crystal	space group	system	theory	remark	result
reaction Ru(EtCp)2(g) + AlH(CH3)2(g) → RuAl(s) + 14/3 CH3CCH(g) + 5/12 C2H4(g) + 7/6 CH4(g)	-	-	ωB97M(2) with measured sublimation enthalpies and rev-vdW-DF2's formation energy of the solid	the same calculation in ωB97M-V missed its lab check	ΔH(298 K) of reaction 6.57 eV
gaseous NiF2	-	-	ωB97M-V//ωB97X-D3(BJ)	-	multiplicity of the electronic ground state 3
regular Si-O bond near the interface of SiO2 on relaxed Si0.25Ge0.75(001)	-	2.1 Å into the amorphous SiO2 from interface 1, total charge 0, reaction: among the atoms of Si-O + H2, a step that breaks Si-O and H-H and forms Si-H and O-H	HSE06 hybrid DFT	one path at one site in one model; not checked against measurements	ΔE_rxn 1.81 eV
combined attack of H3PO4(aq) and H3O⁺(aq) that cleaves the Si–N bond in silicon nitride modeled as the cluster Si(NHSiH3)(NH2)2-NHSiH3	-	3 extra explicit H2O, [preassociated etchant] = 1 M, associative mechanism	PBE0-D3(BJ)/SMD//B3LYP-D4	this method missed its lab check	relative Gibbs energy of the pre-reactive complex (25 °C, separated reactants as zero) -33.2 kJ mol⁻¹; Gibbs free energy of the first transition state (Si-O bond formation) relative to the separated reactants at 25 °C -13.4 kJ mol⁻¹; relative Gibbs energy of intermediate 1 (adduct, 25 °C, separated reactants = 0) -85.6 kJ mol⁻¹; Gibbs free energy of the second transition state (H transfer) relative to the separated reactants at 25 °C -61.5 kJ mol⁻¹; ΔG(IM2) relative to isolated reactants (adduct, T = 25 °C) -71.3 kJ mol⁻¹; Gibbs free energy of TS3 (H transfer) relative to the separated reactants at 25 °C -54.8 kJ mol⁻¹
Si dangling bond back-bonded to three N atoms near the Si3N4/GaN(1-100) interface	-	in the amorphous Si3N4, 5.0 Å away from interface 2	r2SCAN meta-GGA	one site in one model; one charge is only metastable; the same calculation in HSE06 missed its lab check	(+1/0) charge transition level above the VBM of GaN 2.88 eV; (+1/-1) charge transition level above the VBM of GaN 2.93 eV; (0/-1) charge transition level above the VBM of GaN 2.98 eV
F GB diffusion, Σ13 (431)[-111] symmetric tilt boundary in bcc W	-	-	GGA-PBEsol	the same calculation in r2SCAN missed its lab check	segregation energy from the energetically most favorable site in bulk tungsten (negative if exothermic) -2.79 eV
pristine p(2×2)-reconstructed Si(100) with buckled dimers	-	C atom (bonded to 3 H and C; one of 4 alike) of intact adsorbed SiH2(NEt2)2, coverage 0.42 × 10¹⁴ cm⁻²	r2SCAN+rVV10	partly dissociated, with a bond stretched by over 18%; at best metastable, as a reacted form is lower	C–H bond length 1.09 Å; interatomic distance between bonded C atoms 1.52 Å; vertical distance above the highest heavy atom of the adsorbate-free surface 2.5 Å
tetragonal strontium titanate	-	Cr_Ti center, charge +1, spin 1/2, about C1 symmetry, nucleus: O with 1 Cr at 1.76 Å, 1 Ti at 2.26 Å and 3 Sr at 2.60 to 2.80 Å, 1.76 Å from the atom with the most spin	HSE06 hybrid DFT	some of the distortion may be the host's own	isotropic hyperfine interaction with the oxygen-17 nucleus 6.47 MHz; anisotropic ¹⁷O hyperfine coupling constant b (A∥ = a + 2b) -4.29 MHz; nuclear quadrupole coupling constant of ¹⁷O -2.84 MHz; η 0.59; site spin magnetisation (Voronoi-cell integration) -0.076 electrons; local s-channel spin population (PAW-sphere projection) -0.002 electrons
α-AlF3(01-12) with one added AlF3 unit	-	ligand transfer F* + Al(CH3)3 → CH3* + AlF(CH3)2, which hands CH3 to the added Al atom (originally bonded to 5 F; already with 2 CH3 in place of as many F), 1.92 nm² cell	rev-vdW-DF2//r2SCAN+rVV10	not checked against measurements; other bonds change too	reaction energy with products still adsorbed, relative to the separated reactants -0.92 eV
galena (lead sulfide)	Fm-3m, no. 225	H_i center	HSE06 hybrid DFT	a charge may not be stable; a further charge may be stable; this method missed its lab check	highest thermodynamically stable charge state 1 e; lowest value of q among the stable charge states -1 e
HZO	Pc, no. 7	Vac_O–Vac_O center, O sites coordinated by 2 Hf + 1 Zr (mean bond 2.11 Å) and by 2 Hf + 2 Zr (mean bond 2.19 Å), magnetic moment 0 μB for q = +2 and 1 μB for q = +1	HISS	a lower electronic state was found; the host also self-traps holes; such values missed their lab check	PL FWHM (0 K, hole capture, initial charge +1) 0.51 eV
clean GaAs(110) surface	-	C atom (bonded to 2 H, C and Al, and to Ga of the surface) of intact adsorbed AlEt3, coverage 0.74 × 10¹⁴ cm⁻²	r2SCAN on r2SCAN+rVV10 geometries	partly dissociated, with a bond stretched by over 18%	initial-state Bader charge of C (no core hole) -0.53 e; Bader charge on core-ionised C, counting the hole's positive charge -1.33 e; Bader electron gain ΔN of the adsorbate in response to core ionization (overestimates the transferred charge) 0.37
(10-10) LaCl3	-	reaction La* + 3 Cl* + NMe3(g) → La vacancy + LaCl3(NMe3)(g) at a top La atom (originally bonded to 8 Cl), periodic surface cell, 1.96 nm² in area	ωB97M-V//r2SCAN+rVV10	not checked against measurements	ΔE_rxn per atom removed (overall reaction) 3.91 eV
H adsorbed as a single atom on θ-CuAl2(001), Al-terminated, precovered with 8.2 N per square nanometre	-	slab area 1.46 × 10⁻¹⁴ cm² per cell	rev-vdW-DF2	the surface itself rearranges; the layer rearranges into a lower form than its reference; the search may have missed a lower arrangement of the layer; may include a further rebuilding of the surface	shortest H–Al bond length between adsorbate and surface 1.76 Å
hydroxylated hexagonal La2O3(0001) with a surface OH concentration of 10.0 × 10¹⁴ cm⁻²	-	C atom (in C9H24HfN3; bonded to 2 H, N and C; one of 3 alike) of the adsorbed product of the step O-H* + Hf(NEtMe)4 → O-Hf(NEtMe)3* + HNEtMe, coverage 0.83 × 10¹⁴ cm⁻²	r2SCAN on r2SCAN+rVV10 geometries	one of several forms of this termination; the surface is metastable, as it has a lower form; the product may have lower forms; a little less sure, as it converged slowly	Bader charge on core-ionised C, counting the hole's positive charge -0.72 e; Bader electron gain ΔN of the adsorbate in response to core ionization (overestimates the transferred charge) 0.11
beta-Ga2O3	C2/m	Cl on O's site next to Li on Ga's site, charge 0, spin 1/2, on the Ga site with 4 O at a mean 1.84 Å and the O site with 3 Ga at a mean 1.91 Å, about C1 symmetry, nucleus: Ga with 4 O at 1.83 to 1.86 Å, 3.22 Å from the atom with the most spin	DD-PBE0 on HSE06 geometries	the sign means little, as η is near 1	⁶⁹Ga quadrupolar coupling constant CQ 16.2 MHz
gas-phase conversion of In(CH3)3 to In(CH3)2(OOH) via protonolysis by H2O2 with release of CH4	-	-	transition-state theory with Eckart tunneling on PW6B95-D3(BJ)//ωB97X-D3(BJ)	the same calculation in ωB97M-V missed its lab check on rates	log10 of the high-pressure-limit rate constant (cm³ molecule⁻¹ s⁻¹) at 100 °C -18.4; log10 of the high-pressure-limit rate constant (cm³ molecule⁻¹ s⁻¹) at 200 °C -17.5; log10 of the high-pressure-limit rate constant (cm³ molecule⁻¹ s⁻¹) at 300 °C -16.9; log10 of the high-pressure-limit rate constant (cm³ molecule⁻¹ s⁻¹) at 400 °C -16.4
Ru(0001)-p(2×2)-O (θ = 1/4, hcp sites)	-	N atom (bonded to 2 C and Si, and to Ru of the surface) of intact adsorbed SiH2(NEt2)2, coverage 0.57 × 10¹⁴ cm⁻²	PBEsol ΔSCF on r2SCAN+rVV10 geometries	not checked against measurements; partly dissociated, with a bond stretched by over 18%; at best metastable, as a reacted form is lower; a bond of the surface opens	core-level N 1s binding-energy shift (relative to N bonded to 2 C and Si in gaseous SiH2(NEt2)2, after adding the adsorbate-free surface's work function) 0.30 eV
SiH2I2 adsorbate on the Si-terminated (011) surface of IrSi (axis setting b < a < c) precovered with 5.1 F atoms per nm²	-	slab area 1.57 × 10⁻¹⁴ cm² per cell	optB88-vdW//rev-vdW-DF2	the same calculation in rev-vdW-DF2 missed its lab check on clean surfaces; it may split as it lands	energy of adsorption (negative = exothermic) -1.01 eV
amorphous phase of In-Ga-Zn-O with 1:3:6 cation stoichiometry	-	Ga atom (bonded to 4 O; 3.68 Å from the defect) at an O vacancy with one H 2.4 Å away (charge -1; as H on metal; the missing O was bonded to 2 In, 1 Ga and 1 Zn; the metals nearest to the vacant site are In at 1.7 Å, Ga at 1.9 Å, Zn at 2.3 Å, In at 2.6 Å and Zn at 3.4 Å)	HSE06 on r2SCAN geometries	such values missed their lab check; a learned potential made the glass; it may ionize in a larger cell; metals trap two of the electrons, and in HSE06 such forms are almost never as stable as charge +1	⁷¹Ga quadrupole coupling constant (C_Q) -14.9 MHz
Si vacancy with 2 added H near the amorphous SiO2/amorphous InGaZnO4 interface	-	in the amorphous SiO2, 1.8 Å away from interface 1	HISS	one site in one model; a metastable level in HSE06; includes a wider rearrangement of the stack; the same calculation in HSE06 missed its lab check	Et − Ev (+2/+1), a-InGaZnO4 2.04 eV; Et − Ev (+1/0), a-InGaZnO4 2.01 eV
a shorted capacitor of polar (Pca21) HfO2 (001) between N-ended HfN(111) electrodes	-	8 cation planes thick, rock-salt HfN strained to fit the film, abrupt single-domain model, polarization counted from cubic fluorite	TASK on r2SCAN+rVV10 geometries	the same calculation in HSE06 missed its lab check; the electrode is strained by up to 5.8%; an electrode reconstructed	Φn (P pointing away from the interface) 2.73 eV; EC − EF at the interface that the polarisation points towards 2.98 eV; hole Schottky barrier height with polarization pointing away from the interface 3.18 eV; hole barrier height for polarization directed toward the interface 2.93 eV
amorphous indium gallium oxide with an atomic In:Ga ratio of 1:5	-	O atom (bonded to 3 Ga; 2.88 Å from the defect) at an O vacancy holding two H (charge 0; as two H on metals; the missing O was bonded to 1 In and 2 Ga; nearest metals Ga at 2.0 Å, In at 2.0 Å, Ga at 2.4 Å, Ga at 3.0 Å and Ga at 3.2 Å)	r2SCAN meta-GGA	not checked against measurements; a learned potential made the glass; with the core hole its sign may differ	O 1s binding energy shift in the initial-state approximation, relative to the O mean in the pristine film 0.27 eV; change in the atom's initial-state O 1s binding energy on introducing the defect -0.04 eV
clean anatase TiO2(101) surface	-	S atom (bonded to H and C, and to Ti of the surface) of intact adsorbed EtSH, coverage 0.86 × 10¹⁴ cm⁻²	HSE06 ΔSCF on r2SCAN+rVV10 geometries	not checked against measurements	S 2p3/2 binding energy shift vs. S bound to H and C in gaseous EtSH -0.13 eV
Ta4N5	I4/m	interstitial Li	optB86b-vdW on r2SCAN geometries	not checked against measurements	heat of solution of Li from bulk lithium -1.27 eV
amorphous phase of In-Ga-Zn-O with 10:1:1 cation stoichiometry	-	O atom (neighbours Ga at 1.90 Å (which has 4 O), In at 2.15 Å (5 O), In at 2.17 Å (5 O)), defect-free quenched configuration #7	HSE06 ΔSCF on r2SCAN geometries	not checked against measurements; a learned potential made the glass	O 1s XPS binding energy shift vs. the mean over O atoms in the defect-free film 0.20 eV
MgO	Fm-3m	Ni on Mg's site, charge +1, spin 1/2, about D4h symmetry, nucleus: Mg with 6 O at 2.08 to 2.11 Å, 4.23 Å from the atom with the most spin, mean of 2 alike	HSE06 hybrid DFT	the isotropic part lacks core polarization	²⁵Mg isotropic hyperfine coupling constant -1.94 MHz; anisotropic ²⁵Mg hyperfine coupling constant b (A∥ = a + 2b) -0.32 MHz
Al(acac)I adsorbed on Al/Cu-terminated η2-CuAl(001) (axes b < c < a)	-	acac: acetylacetonate	rev-vdW-DF2	-	longest C–O bond in the adsorbed species 1.50 Å; internal Al-I bond length of the adsorbate 2.52 Å
aqueous cleavage of the Ge-Ge bond of Ge(OGeH3)2(GeH3)-GeH3 (a cluster model of germanium under its native oxide) by HF	-	with 3 extra explicit water molecules and 1 M etchant, via an associative route	ωB97M-V/SMD//B3LYP-D4	this method missed its lab check; no saddle was found, so a constrained structure stands in for it	free energy of the second transition state (Ge–Ge bond breaking) with respect to the isolated reactants at 25 °C 123.8 kJ mol⁻¹
amorphous-phase InGaZnO4	-	O atom (bonded to 1 In, 1 Ga and 1 Zn; 3.64 Å from the defect) at an O vacancy holding one H (charge -1; as H on metal; the missing O was bonded to 2 Ga and 1 Zn; nearest metals Ga at 1.4 Å, Zn at 1.9 Å, Ga at 2.3 Å, Ga at 3.0 Å and Zn at 3.4 Å)	r2SCAN meta-GGA	not checked against measurements; a learned potential made the glass; it may ionize in a larger cell; metals trap two of the electrons, and in HSE06 such forms are almost never as stable as charge +1; without the cell's charged background, about 0.2 eV higher per unit of positive charge; with the core hole its sign may differ	O 1s binding energy shift in the initial-state approximation, relative to the O mean in the pristine film -0.61 eV; change in the atom's initial-state O 1s binding energy on introducing the defect -0.23 eV
amorphous gallium zinc oxide with an atomic Ga:Zn ratio of 1:2	-	Ga atom (bonded to 4 O; 1.76 Å from the defect) at an O vacancy (charge +2; the missing O was bonded to 1 Ga and 3 Zn; nearest metals Ga at 1.8 Å, Zn at 2.2 Å, Zn at 2.3 Å, Zn at 2.3 Å and Zn at 3.1 Å)	r2SCAN meta-GGA	not checked against measurements; a learned potential made the glass; without the cell's charged background, about 0.2 eV higher per unit of positive charge; with the core hole its sign may differ	Ga 1s binding energy shift in the initial-state approximation, relative to the Ga mean in the pristine film -0.02 eV; change in the atom's initial-state Ga 1s binding energy on introducing the defect 0.65 eV
Si dangling bond back-bonded to two N and one O near the Si4O5N2/Si(001) interface	-	1.9 Å into the amorphous Si4O5N2 from interface 1, total charge 0, reaction: Si• + H2S → Si-SH + H	LC-ωPBE + transition-state theory with a kT/h prefactor	one path at one site in one model; not checked against measurements	common logarithm of the forward rate coefficient in s⁻¹, with zero-point correction, at 125 °C 6.8; common logarithm of the forward rate coefficient in s⁻¹, with zero-point correction, at 400 °C 9.5